compound; space group; case; functional; Zn displacement from the ideal lattice site [Å]
3C-SiC; #216; point defect Zn_Si, charge state -2; DFT-r2SCAN; 0.00
zincblende GeSi; -; point defect Zn_Si, ordered structure, -2 charge state; DFT-r2SCAN; 0.00